Task: estimate the r2SCAN result for an orthorhombic NiPtGe(100) slab (Pnma) (NSP calculation).
Answer: work function Φ 4.94 eV

Task: estimate the r2SCAN result for the (10-11) surface of Ba2RhIr3 (R-3m).
Answer: work function Φ 1.80 eV

Task: estimate the r2SCAN result for the (110) surface of OsPtSi (Pnma).
Answer: work function Φ 4.87 eV

Q: What does r2SCAN+rVV10 give for the (110) surface of Hf2MoPd (Fm-3m)?
A: The work function Φ is 4.39 eV.

Task: estimate the r2SCAN result for the (010) surface of CsIrGe (Cmcm).
Answer: work function Φ 1.71 eV

Task: estimate the PBE result for an orthorhombic thorium monosilicide(110) slab (Pnma).
Answer: work function Φ 3.09 eV

Task: estimate the r2SCAN result for the (11-20) surface of Zr5CuSb3 (P63/mcm).
Answer: work function Φ 4.01 eV

Q: What does r2SCAN give for a hexagonal WPt2(0001) slab (P63/mmc)?
A: The work function Φ is 4.53 eV.

Q: What does r2SCAN+rVV10 give for a tetragonal Hf2Ag(001) slab (I4/mmm)?
A: The work function Φ is 4.27 eV.

Task: estimate the PBE result for an orthorhombic Ba3Pb5(111) slab (Cmcm).
Answer: work function Φ 2.55 eV

Q: What does r2SCAN give for the (112) surface of AcNiGe2 (Pmmn) (no spin)?
A: The work function Φ is 3.62 eV.

Task: estimate the r2SCAN result for a hexagonal CaLu2Cu3Si3(0001) slab (P-6m2).
Answer: work function Φ 2.03 eV

Task: estimate the r2SCAN+rVV10 result for a CsCl-type CaPd(211) slab (Pm-3m).
Answer: work function Φ 2.99 eV

Task: estimate the r2SCAN result for a monoclinic LaRhGe(20-1) slab (P21/c).
Answer: work function Φ 2.92 eV

Q: What does r2SCAN+rVV10 give for a tetragonal La2Sb(001) slab (I4/mmm)?
A: The work function Φ is 2.41 eV.

Task: estimate the r2SCAN+rVV10 result for a tetragonal Zr3Hg2H4(001) slab (I4/mmm).
Answer: work function Φ 4.29 eV

Task: estimate the r2SCAN result for a tetragonal Ca4LaO5(112) slab (I4/m).
Answer: work function Φ 2.60 eV

Q: What does r2SCAN give for a TiAl3-type TaGa3(112) slab?
A: The work function Φ is 4.41 eV.

Task: estimate the PBE result for a cubic CeRe2(110) slab (Fd-3m).
Answer: work function Φ 3.55 eV

Task: estimate the r2SCAN result for a tetragonal LaRuSb(001) slab (P4/nmm).
Answer: work function Φ 2.07 eV

Task: estimate the PBE result for a tetragonal CsCaAl6Ge2(001) slab (P4/mmm).
Answer: work function Φ 1.38 eV

Q: What does r2SCAN+rVV10 give for a tetragonal ZrIn3(114) slab (I4/mmm)?
A: The work function Φ is 4.16 eV.

Q: What does r2SCAN give for a tetragonal Pt5InP(001) slab (P4/mmm)?
A: The work function Φ is 5.55 eV.

Task: estimate the r2SCAN+rVV10 result for an orthorhombic Ce2ReN3(001) slab (Immm).
Answer: work function Φ 2.29 eV

Task: estimate the r2SCAN result for an orthorhombic BaRu2B2(101) slab (Fddd).
Answer: work function Φ 2.88 eV

Task: estimate the PBE result for a cubic ScCu2Al(110) slab (Fm-3m).
Answer: work function Φ 3.82 eV

Task: estimate the r2SCAN+rVV10 result for a B19 TiPt(110) slab.
Answer: work function Φ 4.33 eV

Task: estimate the r2SCAN result for an orthorhombic AcTlSi(015) slab (Imma).
Answer: work function Φ 3.60 eV

Q: What does r2SCAN+rVV10 give for a cubic Li2PtBi(110) slab (F-43m)?
A: The work function Φ is 4.00 eV.

Q: What does r2SCAN give for a tetragonal La3Ta2N6(103) slab (I4/mmm)?
A: The work function Φ is 2.86 eV.

Q: What does r2SCAN give for an orthorhombic LaNiH4(010) slab (Cmcm) (NSP calculation)?
A: The work function Φ is 2.97 eV.

Task: estimate the r2SCAN result for the (110) surface of LiYPd2 (Fm-3m).
Answer: work function Φ 3.43 eV